Relaxed structures from a DFT study of CHOH adsorbed on Ru(0001) precovered with 4.9 C2H5 per nm²

They can include metastable forms and reference structures, such as a clean host or a free molecule. Learned potentials proposed many of the starting structures, and made any amorphous part.

A slab (C11H27ORu64), relaxed in rev-vdW-DF2 with the first 32 atoms held:
103
Lattice="10.8425 0 0 -5.4212 9.3898 0 0 0 22.5" pbc="T T F"
Ru 0 1.565 6
Ru 2.711 1.565 6
Ru 5.421 1.565 6
Ru 8.132 1.565 6
Ru -1.355 3.912 6
Ru 1.355 3.912 6
Ru 4.066 3.912 6
Ru 6.777 3.912 6
Ru -2.711 6.26 6
Ru 0 6.26 6
Ru 2.711 6.26 6
Ru 5.421 6.26 6
Ru -4.066 8.607 6
Ru -1.355 8.607 6
Ru 1.355 8.607 6
Ru 4.066 8.607 6
Ru 1.355 0.783 8.138
Ru 4.066 0.783 8.138
Ru 6.777 0.783 8.138
Ru 9.487 0.783 8.138
Ru 0 3.13 8.138
Ru 2.711 3.13 8.138
Ru 5.421 3.13 8.138
Ru 8.132 3.13 8.138
Ru -1.355 5.477 8.138
Ru 1.355 5.477 8.138
Ru 4.066 5.477 8.138
Ru 6.777 5.477 8.138
Ru -2.711 7.825 8.138
Ru 0 7.825 8.138
Ru 2.711 7.825 8.138
Ru 5.421 7.825 8.138
Ru 6.798 3.926 10.225
Ru -2.694 6.245 10.247
Ru 5.424 6.265 10.247
Ru 0.002 1.562 10.267
Ru 2.725 1.559 10.281
Ru 5.424 1.556 10.264
Ru 8.134 1.581 10.299
Ru -1.365 3.905 10.281
Ru 1.377 3.906 10.287
Ru 4.063 3.909 10.268
Ru 0.014 6.267 10.267
Ru 2.726 6.251 10.268
Ru -4.077 8.603 10.257
Ru -1.342 8.613 10.258
Ru 1.351 8.6 10.276
Ru 4.078 8.595 10.267
Ru 6.755 0.734 12.332
Ru 1.37 0.8 12.317
Ru 9.479 0.791 12.346
Ru 0.028 3.144 12.312
Ru 2.731 3.118 12.329
Ru 5.433 3.137 12.315
Ru 6.789 5.44 12.339
Ru -1.351 5.466 12.306
Ru 1.332 5.49 12.333
Ru -2.73 7.807 12.32
Ru 2.753 7.833 12.297
Ru 4.104 0.764 12.379
Ru 4.05 5.483 12.4
Ru 0.042 7.75 12.366
Ru 5.516 7.807 12.38
Ru 8.216 3.064 12.536
C 6.836 3.993 13.786
H 5.823 3.293 14.012
H 9.345 0.959 14.23
H 1.261 5.864 14.225
H -3.04 7.71 14.217
C -4.187 7.899 14.234
C 8.997 2.072 14.31
C 0.66 6.85 14.252
H 6.492 0.471 14.396
H 1.252 0.722 14.515
C 4.265 0.728 14.534
H 0.155 3.04 14.52
C 3.915 5.604 14.559
H 1.402 7.527 14.716
H -1.223 5.886 14.795
H 3.392 6.545 14.802
H 6.327 7.012 14.801
H 3.657 1.569 14.898
H 8.111 1.927 14.944
H 2.347 4.08 14.904
H 4.954 5.734 14.89
H -1.657 9.197 14.856
C 5.673 0.8 15.109
C -0.767 2.798 15.109
O 7.024 4.305 15.138
C -4.396 9.162 15.067
H 7.778 4.926 15.173
C -0.465 6.557 15.249
H 3.994 3.568 15.322
C 3.31 4.43 15.324
H 5.944 1.812 15.439
H 5.4 9.231 15.395
H -1.146 3.75 15.5
H -0.987 7.476 15.55
H 5.817 0.116 15.966
H -0.411 2.197 15.966
H -3.744 9.192 15.96
H -0.084 6.063 16.162
H 3.123 4.691 16.384

A slab (C11H27ORu64), relaxed in rev-vdW-DF2 with the first 32 atoms held:
103
Lattice="10.8425 0 0 -5.4212 9.3898 0 0 0 22.5" pbc="T T F"
Ru 0 1.565 6
Ru 2.711 1.565 6
Ru 5.421 1.565 6
Ru 8.132 1.565 6
Ru -1.355 3.912 6
Ru 1.355 3.912 6
Ru 4.066 3.912 6
Ru 6.777 3.912 6
Ru -2.711 6.26 6
Ru 0 6.26 6
Ru 2.711 6.26 6
Ru 5.421 6.26 6
Ru -4.066 8.607 6
Ru -1.355 8.607 6
Ru 1.355 8.607 6
Ru 4.066 8.607 6
Ru 1.355 0.783 8.138
Ru 4.066 0.783 8.138
Ru 6.777 0.783 8.138
Ru 9.487 0.783 8.138
Ru 0 3.13 8.138
Ru 2.711 3.13 8.138
Ru 5.421 3.13 8.138
Ru 8.132 3.13 8.138
Ru -1.355 5.477 8.138
Ru 1.355 5.477 8.138
Ru 4.066 5.477 8.138
Ru 6.777 5.477 8.138
Ru -2.711 7.825 8.138
Ru 0 7.825 8.138
Ru 2.711 7.825 8.138
Ru 5.421 7.825 8.138
Ru 5.439 1.564 10.241
Ru 5.423 6.265 10.247
Ru 1.345 8.579 10.25
Ru 0.002 1.552 10.268
Ru 2.724 1.558 10.265
Ru 8.125 1.577 10.28
Ru -1.363 3.915 10.285
Ru 1.356 3.894 10.26
Ru 4.082 3.91 10.261
Ru 6.774 3.926 10.251
Ru -2.699 6.233 10.282
Ru -0.008 6.255 10.264
Ru 2.724 6.263 10.255
Ru -4.08 8.596 10.263
Ru -1.337 8.605 10.263
Ru 4.087 8.591 10.286
Ru 6.747 0.724 12.32
Ru 1.379 0.768 12.325
Ru 9.461 0.799 12.322
Ru -0.007 3.128 12.306
Ru 2.738 3.137 12.318
Ru -1.337 5.494 12.329
Ru 1.355 5.452 12.305
Ru -2.674 7.801 12.314
Ru 2.697 7.828 12.327
Ru 3.996 0.753 12.387
Ru 5.42 3.117 12.408
Ru 3.982 5.435 12.369
Ru 6.773 5.485 12.385
Ru 0.055 7.8 12.381
Ru 5.444 7.756 12.405
Ru 8.212 3.069 12.486
H 5.28 1.632 13.42
C 6.768 3.918 13.659
C 2.856 0.225 14.126
C 2.774 4.723 14.052
H 1.669 5.098 14.149
H 1.718 0.486 14.176
H 9.354 1.002 14.221
H 2.6 3.567 14.153
H 2.311 7.916 14.239
C 1.201 8.244 14.18
C 8.96 2.094 14.28
H -2.576 8.494 14.31
H 1.271 9.342 14.419
H 0.134 3.01 14.48
C 5.676 7.429 14.555
H 5.252 6.436 14.747
H -4.085 7.316 14.745
H 8.063 1.942 14.902
O 6.684 4.004 15.021
C -0.816 2.862 15.06
H -1.165 3.869 15.338
H 7.417 4.572 15.342
H 0.576 6.47 15.303
C 3.387 0.86 15.425
H 3.304 1.955 15.381
C 3.341 5.05 15.443
C 0.549 7.564 15.399
H 0.111 0.039 15.461
H -0.509 7.849 15.487
H 4.007 8.528 15.467
H 4.448 0.624 15.577
H 4.358 4.648 15.551
H 3.375 6.136 15.603
C 5.099 8.421 15.563
H -0.503 2.329 15.978
H 2.71 4.614 16.239
H 2.822 0.502 16.305
H 1.059 7.848 16.338
H 5.305 8.084 16.598

A slab (C11H27ORu64), relaxed in rev-vdW-DF2 with the first 32 atoms held:
103
Lattice="10.8425 0 0 -5.4212 9.3898 0 0 0 22.5" pbc="T T F"
Ru 0 1.565 6
Ru 2.711 1.565 6
Ru 5.421 1.565 6
Ru 8.132 1.565 6
Ru -1.355 3.912 6
Ru 1.355 3.912 6
Ru 4.066 3.912 6
Ru 6.777 3.912 6
Ru -2.711 6.26 6
Ru 0 6.26 6
Ru 2.711 6.26 6
Ru 5.421 6.26 6
Ru -4.066 8.607 6
Ru -1.355 8.607 6
Ru 1.355 8.607 6
Ru 4.066 8.607 6
Ru 1.355 0.783 8.138
Ru 4.066 0.783 8.138
Ru 6.777 0.783 8.138
Ru 9.487 0.783 8.138
Ru 0 3.13 8.138
Ru 2.711 3.13 8.138
Ru 5.421 3.13 8.138
Ru 8.132 3.13 8.138
Ru -1.355 5.477 8.138
Ru 1.355 5.477 8.138
Ru 4.066 5.477 8.138
Ru 6.777 5.477 8.138
Ru -2.711 7.825 8.138
Ru 0 7.825 8.138
Ru 2.711 7.825 8.138
Ru 5.421 7.825 8.138
Ru 1.377 3.913 10.25
Ru 6.774 3.91 10.243
Ru -0.005 1.551 10.252
Ru 2.736 1.567 10.263
Ru 5.421 1.569 10.259
Ru 8.136 1.577 10.262
Ru -1.379 3.91 10.286
Ru 4.078 3.9 10.254
Ru 0.023 6.247 10.264
Ru -2.715 6.251 10.283
Ru 2.696 6.255 10.256
Ru 5.436 6.26 10.266
Ru -4.06 8.598 10.271
Ru -1.35 8.616 10.282
Ru 1.357 8.588 10.27
Ru 4.09 8.603 10.27
Ru 1.358 0.778 12.3
Ru 6.757 0.754 12.3
Ru 9.464 0.822 12.314
Ru 0.025 3.157 12.282
Ru -1.357 5.478 12.317
Ru 4.024 5.456 12.302
Ru -2.743 7.798 12.336
Ru -0.005 7.774 12.321
Ru 2.771 7.831 12.315
Ru 4.063 0.74 12.416
Ru 2.631 3.091 12.409
Ru 5.385 3.097 12.416
Ru 1.314 5.529 12.385
Ru 6.776 5.528 12.382
Ru 5.376 7.76 12.398
Ru 8.146 3.056 12.509
H 4.011 3.796 13.421
C 6.774 3.967 13.651
C 1.448 2.571 14.127
H 9.542 1.176 14.221
H 0.345 2.937 14.153
H 6.982 0.419 14.344
H 1.313 1.451 14.289
C 8.646 1.903 14.294
C 0.602 6.368 14.273
H 0.33 7.482 14.271
C 4.271 7.723 14.282
H 3.141 7.949 14.262
C 4.013 0.295 14.538
H -1.472 5.526 14.464
H -2.517 7.75 14.472
H 4.66 8.647 14.743
H -0.407 9.333 14.823
H 4.1 5.6 14.864
H 1.526 6.401 14.877
C 7.518 1.161 15.001
H 3.899 1.283 15.007
H 9.085 2.665 14.96
O 6.745 4.089 15.014
C -0.514 5.651 15.036
C -2.447 8.704 15.07
H -3.465 9.117 15.106
H 5.954 4.613 15.255
C 4.452 6.568 15.27
H 6.762 1.847 15.396
C 2.003 3.139 15.445
H 2.023 4.236 15.406
H -0.213 4.644 15.35
H 5.521 6.479 15.525
H 3.032 2.8 15.621
H 7.896 0.529 15.827
H -0.818 6.215 15.938
H -2.198 8.345 16.088
H 3.897 6.743 16.212
H 1.392 2.83 16.312

A slab (C11H27ORu64), relaxed in rev-vdW-DF2 with the first 32 atoms held:
103
Lattice="10.8425 0 0 -5.4212 9.3898 0 0 0 22.5" pbc="T T F"
Ru 0 1.565 6
Ru 2.711 1.565 6
Ru 5.421 1.565 6
Ru 8.132 1.565 6
Ru -1.355 3.912 6
Ru 1.355 3.912 6
Ru 4.066 3.912 6
Ru 6.777 3.912 6
Ru -2.711 6.26 6
Ru 0 6.26 6
Ru 2.711 6.26 6
Ru 5.421 6.26 6
Ru -4.066 8.607 6
Ru -1.355 8.607 6
Ru 1.355 8.607 6
Ru 4.066 8.607 6
Ru 1.355 0.783 8.138
Ru 4.066 0.783 8.138
Ru 6.777 0.783 8.138
Ru 9.487 0.783 8.138
Ru 0 3.13 8.138
Ru 2.711 3.13 8.138
Ru 5.421 3.13 8.138
Ru 8.132 3.13 8.138
Ru -1.355 5.477 8.138
Ru 1.355 5.477 8.138
Ru 4.066 5.477 8.138
Ru 6.777 5.477 8.138
Ru -2.711 7.825 8.138
Ru 0 7.825 8.138
Ru 2.711 7.825 8.138
Ru 5.421 7.825 8.138
Ru 5.439 1.564 10.241
Ru 5.423 6.266 10.248
Ru 1.344 8.58 10.249
Ru 0.002 1.552 10.267
Ru 2.724 1.558 10.265
Ru 8.125 1.577 10.28
Ru -1.362 3.915 10.285
Ru 1.356 3.894 10.26
Ru 4.082 3.91 10.26
Ru 6.774 3.926 10.251
Ru -2.699 6.234 10.282
Ru -0.008 6.255 10.264
Ru 2.724 6.263 10.255
Ru -4.08 8.596 10.263
Ru -1.337 8.605 10.264
Ru 4.087 8.591 10.285
Ru 6.747 0.723 12.321
Ru 1.38 0.769 12.325
Ru 9.462 0.799 12.321
Ru -0.006 3.128 12.305
Ru 2.738 3.138 12.318
Ru -1.337 5.494 12.33
Ru 1.355 5.453 12.305
Ru -2.674 7.8 12.314
Ru 2.697 7.828 12.326
Ru 3.995 0.754 12.387
Ru 5.42 3.118 12.409
Ru 3.982 5.436 12.368
Ru 6.773 5.485 12.384
Ru 0.055 7.8 12.381
Ru 5.444 7.757 12.405
Ru 8.213 3.069 12.487
H 5.28 1.634 13.42
C 6.77 3.916 13.659
C 2.855 0.232 14.13
C 2.772 4.725 14.052
H 1.667 5.102 14.149
H 1.715 0.489 14.176
H 9.355 1.002 14.22
H 2.598 3.571 14.153
H 2.315 7.924 14.236
C 1.206 8.254 14.174
C 8.96 2.093 14.282
H -2.574 8.503 14.317
H 1.278 9.355 14.407
H 0.133 3.006 14.488
C 5.679 7.429 14.554
H 5.255 6.436 14.746
H -4.082 7.317 14.744
H 8.062 1.939 14.902
O 6.685 4.006 15.021
C -0.818 2.86 15.065
H -1.166 3.868 15.341
H 7.438 4.544 15.344
H 0.582 6.489 15.31
C 3.382 0.875 15.426
H 3.299 1.969 15.376
C 3.34 5.055 15.442
C 0.555 7.584 15.398
H 0.114 0.038 15.461
H -0.503 7.869 15.486
H 4.009 8.531 15.463
H 4.443 0.64 15.583
H 4.357 4.652 15.55
H 3.375 6.141 15.6
C 5.101 8.422 15.561
H -0.509 2.327 15.985
H 2.709 4.621 16.238
H 2.815 0.522 16.307
H 1.066 7.873 16.335
H 5.303 8.083 16.596

A slab (C10H25Ru64), relaxed in rev-vdW-DF2 with the first 32 atoms held:
99
Lattice="10.8425 0 0 -5.4212 9.3898 0 0 0 22.5" pbc="T T F"
Ru 0 1.565 6
Ru 2.711 1.565 6
Ru 5.421 1.565 6
Ru 8.132 1.565 6
Ru -1.355 3.912 6
Ru 1.355 3.912 6
Ru 4.066 3.912 6
Ru 6.777 3.912 6
Ru -2.711 6.26 6
Ru 0 6.26 6
Ru 2.711 6.26 6
Ru 5.421 6.26 6
Ru -4.066 8.607 6
Ru -1.355 8.607 6
Ru 1.355 8.607 6
Ru 4.066 8.607 6
Ru 1.355 0.783 8.138
Ru 4.066 0.783 8.138
Ru 6.777 0.783 8.138
Ru 9.487 0.783 8.138
Ru 0 3.13 8.138
Ru 2.711 3.13 8.138
Ru 5.421 3.13 8.138
Ru 8.132 3.13 8.138
Ru -1.355 5.477 8.138
Ru 1.355 5.477 8.138
Ru 4.066 5.477 8.138
Ru 6.777 5.477 8.138
Ru -2.711 7.825 8.138
Ru 0 7.825 8.138
Ru 2.711 7.825 8.138
Ru 5.421 7.825 8.138
Ru 6.788 3.91 10.245
Ru 0.006 1.553 10.271
Ru 2.728 1.557 10.278
Ru 5.426 1.555 10.262
Ru 8.145 1.573 10.279
Ru -1.355 3.91 10.268
Ru 1.377 3.902 10.281
Ru 4.071 3.912 10.264
Ru -2.691 6.241 10.269
Ru 0 6.258 10.266
Ru 2.735 6.252 10.253
Ru 5.416 6.268 10.267
Ru -4.074 8.602 10.265
Ru -1.345 8.605 10.255
Ru 1.35 8.606 10.272
Ru 4.081 8.598 10.283
Ru 1.374 0.804 12.316
Ru 6.764 0.783 12.315
Ru 0.027 3.136 12.314
Ru 2.748 3.114 12.329
Ru 5.448 3.121 12.293
Ru 6.806 5.43 12.297
Ru -1.373 5.461 12.318
Ru 1.355 5.487 12.316
Ru -2.717 7.807 12.336
Ru 2.716 7.824 12.327
Ru 4.094 0.771 12.38
Ru 9.48 0.802 12.35
Ru 8.202 3.093 12.402
Ru 4.095 5.442 12.393
Ru 0.076 7.77 12.374
Ru 5.524 7.814 12.382
H 1.45 5.909 14.132
C 1.212 7.054 14.073
H 2.264 7.51 14.237
H -3.026 7.712 14.233
C -4.189 7.785 14.242
H 9.252 1.133 14.3
C 8.985 2.253 14.255
H 0.2 3.136 14.439
C 4.157 0.807 14.538
C 4.237 5.238 14.544
H 3.089 3.353 14.646
H 1.107 0.555 14.689
H 6.337 0.897 14.738
H 5.28 4.928 14.743
H 6.408 6.829 14.738
H 8.047 2.261 14.834
H 5.541 2.485 14.83
H 3.275 1.35 14.908
H -1.374 9.156 14.874
C -0.767 3.018 15.003
H 4.134 6.259 14.951
C 5.425 1.42 15.109
C 3.281 4.275 15.244
C -4.514 8.96 15.168
H -1.104 4.036 15.252
H 2.295 4.72 15.439
H -0.504 6.813 15.396
C 0.502 7.258 15.423
H 5.262 8.951 15.439
H 0.402 8.323 15.659
H -0.463 2.501 15.934
H -3.915 8.936 16.097
H 5.465 1.369 16.218
H 3.681 3.923 16.213
H 1.069 6.784 16.244
